Computed values

## monoclinic BiAuMgTe₃(100) slab (space group No. 11), 8.4 Å thick layer
HSE12s results
remark: doubtful: the smearing may have much effect on the result
theoretical band gap: 0.0 eV

## cubic K₂Po(111) slab (space group No. 225), 9.6 Å thick layer
WC results
theoretical band gap: 1.7 eV

## orthorhombic La₂OSe₂(100) slab (space group No. 36), 8.3 Å thick layer
HISS+SOC results
theoretical band gap: 3.0 eV

## hexagonal GaCuMn (space group No. 189)
vdW-DF-cx results
theoretical band gap: 0.0 eV

## V₄N₃, thin film exposing the (100) face, thickness ~8 Å, Nb replacing the outermost V atoms
PBEsol+DMFT results
theoretical band gap: 0.0 eV

## rhombohedral Zn₂Co₃Ge₂ (space group No. 166)
PBEsol+DMFT results
theoretical band gap: 0.0 eV

## Ca2LaZn3 (space group P4/mmm)
HSE12s results
theoretical band gap: 0.0 eV

## trigonal Sn₇In₂(10-10) slab (space group No. 162), 9.8 Å thick layer
HSE12s+SOC results
theoretical band gap: 0.0 eV

## mu-Ni₇Nb₆(10-11) slab, 8.2 Å thick layer
HISS results
theoretical band gap: 0.0 eV

## SrPd2ZnAl (space group I-4m2), (100) surface, 6.3 Å film
DFT-HSE06 results
theoretical band gap: 0.0 eV

## Zr2Fe3Si (space group P63/mmc)
DFT-HSE06 results
theoretical band gap: 0.0 eV

## tetragonal ordered Mg₀.₅Hg₀.₂₅Zn₀.₂₅S(100) slab (space group No. 121), 5.7 Å thick layer
DFT-HSE06 results
theoretical band gap: 3.0 eV

## tetragonal CoRh₂Fe(100) slab (space group No. 119), 7.3 Å thick layer
DFT-HSE06 results
theoretical band gap: 0.0 eV

## LuCd, (110) film, about 13 Å thick
DFT-PBEsol results
theoretical band gap: 0.0 eV

## hexagonal Al₂MgB₆(10-10) slab (space group No. 191), 18.2 Å thick layer
DFT-PBEsol results
theoretical band gap: 0.0 eV

## orthorhombic Au₃AgCaP₂ (space group No. 38)
DFT-r2SCAN results
theoretical band gap: 0.0 eV

## triclinic KC₂N₅H₄O₆ (space group No. 1), two-dimensional crystal, 2L
HSE06+D3 results
theoretical band gap: 3.1 eV

## pyrite-type ZnSe₂ (space group No. 205)
WC results
theoretical band gap: 0.7 eV

## monoclinic CuNiS₄ (space group No. 15)
DFT (LDA) results
theoretical band gap: 0.0 eV

## tetragonal Ir₅CoNb₂ (space group No. 139)
DFT-HSE06 results
theoretical band gap: 0.0 eV

## tetragonal Al₄Pd₃Mn (space group No. 123)
DFT-r2SCAN results
theoretical band gap: 0.0 eV

## tetragonal Pt₃Rh (space group No. 139)
HSE12s results
theoretical band gap: 0.0 eV

## monoclinic ordered AgAl₀.₅Ga₀.₅S₂ (space group No. 5)
sX-LDA results
theoretical band gap: 2.5 eV

## trigonal Pd₂Co₃Fe(11-20) slab (space group No. 164), 7.8 Å thick layer
DFT-PBEsol results
theoretical band gap: 0.0 eV